## hexagonal ZrO (space group P-62m)
r²SCAN results
states at the Fermi level: 0.025 per eV per atom